| formula | system | theory | remark | result |
|---|---|---|---|---|
| Al2O3(1-102) (α phase, clean surface) | surface Al atom (bonded to 5 O, and to Cl of the adsorbate; level with the adsorbate-free surface's top heavy atom) beside reacted SiMe3Cl (split into C3H9Si (on O) and Cl (on Al)), coverage 0.82 per nm² | r2SCAN ΔSCF on r2SCAN+rVV10 geometries | its lab check passed, but had no case like this; other products may be lower | Al 2p3/2 binding energy shift relative to the substrate peak -0.06 eV; initial-state contribution to the Al 2p3/2 core-level shift relative to the substrate peak -0.13 eV; core-hole screening contribution to the Al 2p3/2 BE shift relative to the substrate signal 0.07 eV |
| the reaction NH3* → NH2* + H* on Ru(10-15) precovered with 1.2 dmbd per nm² | 1.69 nm² cell, dmbd: 2,3-dimethylbutadiene | RPBE//rev-vdW-DF2 | not checked against measurements | ΔE_r (each adsorbed species calculated separately) -0.66 eV |
| hydroxylated monoclinic ZrO2(-111) surface (4.5 bridging OH/nm²) | intact adsorbed HfF4, coverage 0.75 per nm² | r2SCAN on r2SCAN+rVV10 geometries | a bond of the surface opens | ΔE_vac (adsorbate-covered minus adsorbate-free surface) 0.82 eV |
| monolayer MgBr2 on monolayer GaSe in parallel alignment, on sliding from AbbA BcA to AbbA CaB registry | sites lettered from the bottom, anions in capitals, strained to a common lattice | rev-vdW-DF2 | not checked against measurements | lattice parameter 3.800 Å; change in electrostatic potential difference across the slab (vacuum above minus vacuum below) 17.5 mV; 2D ferroelectric polarization (half the magnitude of the out-of-plane dipole change per area on switching) 0.077 pC/m |